Calculated properties

formula  space group  case  theory  result
rhombohedral Ta2W2O11  R-3m, No. 166  Se-on-Ta substitution  the study of a defect (r2SCAN+rVV10, against HSE06's band edges)  formation energy of the defect with the Fermi level at mid-gap, under growth conditions that favour it 2.27 eV; mid-gap defect formation energy minimised over sites and allowed chemical potentials 2.27 eV
cubic Li2MgIn  Fm-3m, No. 225  -  r²SCAN  E_f -0.3 eV/atom
triclinic Li2Mg2Ag5  P-1, No. 2  (12-1) surface plane  r²SCAN  specific surface energy 0.9 J/m^2
La2Pd4GaGe3  P-4m2  (112) surface  r²SCAN  H adsorption energy (r2SCAN) -0.26 eV; S adsorption energy (r2SCAN) -1.60 eV; hydrogen adsorption energy minus sulfur adsorption energy with the r2SCAN meta-GGA functional 1.33 eV